According to SCAN, the TaMo₄(0001) surface [R3̄m] (d_slab = 9.1 Å) has a DOS near E_F (about ±0.2 eV) of 0.730 states/eV per atom.
According to r2SCAN, Hf₂TiCN₂ [Imm2] has a DOS near E_F (about ±0.2 eV) of 0.312 states/eV per atom.
At the PBEsol level, the Sn₃Ge₂Pb(010) surface [Imm2] (d_slab = 6.7 Å) shows a DOS near E_F (about ±0.2 eV) of 0.341 states/eV per atom.
At the PBEsol level, a (11-20) film of AuAg (about 9 Å thick ({110} on the underlying cubic axes), with Zn for the outermost Ag) shows a DOS near E_F (about ±0.2 eV) of 0.291 states/eV per atom.
According to LDA, the Ag₂CuSn(100) surface [Pmn2₁] (d_slab = 4.6 Å) has a DOS near E_F (about ±0.2 eV) of 0.502 states/eV per atom.
According to PBE+D3(BJ), Hf2ZrSe3Te3 [Cm] has a DOS near E_F (about ±0.2 eV) of 0.215 states/eV per atom.
According to LDA, SbGaSe2Te [Cm] has a DOS near E_F (about ±0.2 eV) of 0.174 states/eV per atom.
According to PBE+D3(BJ), a sheet of ZrTiSe2Te2 [Pm] (2 layers) (remark: doubtful) has a DOS near E_F (about ±0.2 eV) of 0.292 states/eV per atom.
According to LDA, the WC-type MoP(112̄0) surface (d_slab = 8.1 Å) has a DOS near E_F (about ±0.2 eV) of 0.970 states/eV per atom.
At the SCAN level, LiBC5 [Amm2] shows a DOS near E_F (about ±0.2 eV) of 0.021 states/eV per atom.
According to LDA, TiSSe [P3m1] has a DOS near E_F (about ±0.2 eV) of 0.270 states/eV per atom and an average band velocity magnitude at E_F of 3.708 10⁵ m/s.
According to r2SCAN, the YAlSi(100) surface [Cmcm] (d_slab = 4.0 Å) has a DOS near E_F (about ±0.2 eV) of 0.456 states/eV per atom.
At the LDA level, the SbAs(112̄0) surface [R3m] (d_slab = 18.3 Å) shows a DOS near E_F (about ±0.2 eV) of 0.203 states/eV per atom.
At the LDA level, rhombohedral Bi [R-3m] shows a DOS near E_F (about ±0.2 eV) of 0.113 states/eV per atom.
At the r2SCAN level, LaNiSi [I4₁md] shows a DOS near E_F (about ±0.2 eV) of 0.744 states/eV per atom.
At the r²SCAN+rVV10 level, the Hf₂Zr₂C₃N(112̄0) surface [R3̄m] (d_slab = 4.9 Å) shows a DOS near E_F (about ±0.2 eV) of 0.415 states/eV per atom.